## Fe$_{6}$Cr$_{6}$B (Fd$\bar{3}$m)
PBE results
volume per atom: 10.9 Å^3/atom

## ordered AlSe$_{0.75}$S$_{0.25}$ (P3m1), on the lattice of Ga4Se3S
PBE+D3(BJ) results
remark: without LO-TO splitting
highest optical phonon frequency at Γ: 467 cm-1

## Ni$_{9}$PtPdMn (P4mm)
MACE-MPA-0 (machine-learned potential) results
heat of formation: -0.04 eV/atom

## GaSBr, two-dimensional structure
HSE06 results
electron affinity χ: 4.43 eV